We ran r2SCAN+rVV10 on the reaction Ru(EtCp)2 → RuC14H17* + H* (Ru(EtCp)2 = bis(ethylcyclopentadienyl)ruthenium) at a full inhibitor layer of aniline (bound by aniline → C6H6N* + H*; 1.4 per nm²), less one molecule per cell, on a-SiO2 in the dried state (surface concentration of free OH: 1.4/nm²) with Si sites that are strained and exposed (surface cell area 1.45 nm²) (remark: not checked against measurements; one patch of a glass that a learned potential made; the slab has a lower form) and found that its energy change of reaction from isolated reactants to adsorbed products is -2.12 eV.

We ran rev-vdW-DF2//r2SCAN+rVV10 on the reaction O-H* + SiMe3(NMe2) → O-SiMe3* + HNMe2 (SiMe3(NMe2) = (dimethylamino)trimethylsilane) on aminated (001) surface of monoclinic HfO2 with bridging NH2 and OH densities of 3.8 and 3.8 nm⁻², respectively (surface cell area 1.06 nm²) (remark: r2SCAN+rVV10 missed its lab check on barriers; an approximate top, which may be no true saddle; the slab has a lower form) and found that its apparent barrier (transition state vs. separated reactants) is 1.26 eV.

When H2 adsorbed on a full inhibitor layer of 3-hexyne (bound by hexyne → C6H9* + ½ H2; 3.4 per nm²) on clean Co(0001) surface (surface cell area 1.47 nm²) is calculated with optB88-vdW//r2SCAN+rVV10 (remark: r2SCAN+rVV10 missed its lab check on layers' densities and losses), the adsorption energy for molecular (undissociated) adsorption, negative if favourable is -0.08 eV.

We ran transition-state theory on rev-vdW-DF2//r2SCAN+rVV10 on the reaction Ru(tmm)(CO)3 → Ru(tmm)(CO)2* + CO (Ru(tmm)(CO)3 = tricarbonyl(trimethylenemethane)ruthenium) on adsorbate-free amorphous Al2O3 (cell footprint 1.11 nm², gas pressure set to 10 Pa) (remark: this method missed its lab check on sticking probabilities; one patch of a glass that a learned potential made) and found that its lg(k_rev/s⁻¹), T = 250 °C is 12.8 and its log10 of the probability of reaction per gas-surface collision at 250 °C is -6.1.

When the reaction [C8H17O3P]H* + Hf(NMe2)4 → [C8H17O3P]Hf(NMe2)3* + HNMe2 (Hf(NMe2)4 = tetrakis(dimethylamido)hafnium) at a full inhibitor layer of octylphosphonic acid (bound by OctPO3H2 → PC8H18O3* + ½ H2; 5.4 per nm²), less one molecule per cell, on clean Cu(111) surface (surface cell area 1.48 nm²) is calculated with optB88-vdW//r2SCAN+rVV10 (remark: not checked against measurements; from a constrained structure, not a true saddle; the reference layer relaxed to a lower form), the apparent barrier (transition state vs. separated reactants) is 3.76 eV and the barrier height measured from the adsorbed state is 4.47 eV.

When the reaction Si-H* + Mo(NtBu)2(NMe2)2 → Si-NMe2* + MoH(NtBu)2(NMe2) (Mo(NtBu)2(NMe2)2 = bis(tert-butylimido)bis(dimethylamido)molybdenum) on H/Si(100)-(2×1) at one H per dimer atom (surface cell area 2.36 nm²) is calculated with r2SCAN+rVV10 (remark: not checked against measurements), the energy change of reaction from isolated reactants to adsorbed products is -0.42 eV, the overall reaction energy, separated reactants to separated products is 0.07 eV and the byproduct desorption energy, E_des is 0.49 eV.

When the reaction O-H* + HfCl4 → O-HfCl3* + HCl at a full inhibitor layer of ethanol (bound by EtOH + OH* → C2H5O* + H2O; 3.4 per nm²) on amorphous MoO3 slab with a surface OH density of 4.1 per nm², modeling the native oxide on molybdenum (cell footprint 1.46 nm², gas pressure set to 10 Pa) is calculated with transition-state theory on optB88-vdW//r2SCAN+rVV10 (remark: not checked against measurements; a structure isn't fully relaxed; from a constrained structure, not a true saddle; one patch of a glass that a learned potential made; the separated products may be too high; with estimated vibrations), the log10 of the net rate per site in s⁻¹ at 150 °C, ignoring competing reactions is -1.1, the log10 of the net rate per site in s⁻¹ at 250 °C, ignoring competing reactions is 2.2 and the log10 of the net rate per site in s⁻¹ at 350 °C, ignoring competing reactions is 3.8.

When the reaction [C2H3O2]* + CoCp(CO)2 → [C2H3O2]Co(C5H5)(CO)* + CO (CoCp(CO)2 = dicarbonyl(cyclopentadienyl)cobalt) at a full inhibitor layer of acetic acid (bound by AcOH → C2H3O2* + ½ H2; 7.6 per nm²) on clean Ru(0001) surface (cell footprint 1.57 nm², gas pressure set to 10 Pa) is calculated with transition-state theory on rev-vdW-DF2//r2SCAN+rVV10 (remark: not checked against measurements; its electronic state is in doubt; with estimated vibrations), the log10 of the net rate per site in s⁻¹ at 150 °C, ignoring competing reactions is -26.3, the log10 of the net rate per site in s⁻¹ at 250 °C, ignoring competing reactions is -21.6 and the log10 of the net rate per site in s⁻¹ at 350 °C, ignoring competing reactions is -18.3.

We ran r2SCAN+rVV10 on the reaction Mo(NMe2)3* + H2 → MoH(NMe2)2* + HNMe2 (with further changes of bonds) on hydroxylated monoclinic ZrO2(-111), with 4.5 bridging OH per nm², carrying the product of O-H* + Mo(NMe2)4 → O-Mo(NMe2)3* + HNMe2 (surface cell area 1.33 nm²) (remark: the precursor's own reaction is doubtful) and found that its H–N separation at the saddle point for the bond that forms is 1.38 Å, its Mo–H separation at the saddle point for the bond that forms is 1.83 Å, its transition-state distance of the cleaved H-H bond is 0.94 Å, its dTS(Zr–N) of the bond cleaved in the reaction is 2.47 Å, its dTS(Mo–N) of the bond cleaved in the reaction is 2.39 Å and its lower limit on the imaginary-mode wavenumber at the TS is 622 1/cm.

When the reaction Ru(EtCp)2 → C14H17Ru* + H* (by C-H scission; Ru(EtCp)2 = bis(ethylcyclopentadienyl)ruthenium) at a full inhibitor layer of acetic acid (bound by AcOH + OH* → C2H3O2* + H2O; 3.8 per nm²) on non-crystalline RuO2 skin on Ru(0001) carrying 3.8 OH groups per nm² (native oxide of ruthenium, modelled) (surface cell area 1.57 nm²) is calculated with optB88-vdW//r2SCAN+rVV10 (remark: not checked against measurements; an unconfirmed saddle; its electronic state is in doubt; one patch of a glass that a learned potential made), the apparent barrier (transition state vs. separated reactants) is 0.59 eV, the barrier height measured from the adsorbed state is 1.96 eV and the inhibitor-induced shift in transition-state energy (inhibited minus uninhibited surface, each at its best site) is 1.12 eV.

When the reaction C4H7O2* → C3H7* + CO2 at a full inhibitor layer of butanoic acid (bound by nPrCOOH → C4H7O2* + ½ H2; 5.6 per nm²) on TiN (100), bare (surface cell area 1.78 nm²) is calculated with rev-vdW-DF2//r2SCAN+rVV10 (remark: r2SCAN+rVV10 missed its lab check on layers' densities and losses; a higher saddle may lie on the way), the barrier height is 3.09 eV.

When the reaction Mo(CO)2(NO)* + H2 → Mo(CO)(NO)(H2)* + CO on β-Si3N4(0001) with 6.0 OH and 6.0 NH per nm², carrying the product of O-H* + Mo(MeCp)(CO)2(NO) → O-Mo(CO)2(NO)* + MeCpH (cell footprint 1.50 nm², gas pressure set to 10 Pa) is calculated with transition-state theory on rev-vdW-DF2//r2SCAN+rVV10 (remark: not checked against measurements; a higher saddle may lie on the way; the precursor's own reaction is doubtful; the saddle may be that of another motion; the slab has a lower form), the Arrhenius activation energy at 250 °C, relative to the adsorbed state is 1.32 eV, the log10 of the rate constant from the adsorbed state in s⁻¹ at 250 °C is 1.5, the lg(k_rev/s⁻¹), T = 250 °C is 12.3 and the log10 of the probability of reaction per gas-surface collision at 250 °C is -13.2.